crystal & space group & functional & ΔE relative to Pna21 [meV/atom] \\
\hline
magnesium silicon nitride (MgSiN₂) & R3̄m & PBE & 280.9 \\